Compound & System & Theory & Remark & Initial-state Zn 1s core-level shift (CLS) from the mean binding energy of all Zn sites, averaged over the 21 with 4 O nearest neighbours [eV] & Initial-state Zn 1s core-level shift (CLS) from the mean binding energy of all Zn sites, averaged over the 3 with 5 O nearest neighbours [eV] \\
\hline
a-GaZnO (Ga:Zn = 2:1) & 24 Zn atoms, quenched structure 7, no defects & r²SCAN & not checked against measurements; a learned potential made the glass & 0.04 & -0.30 \\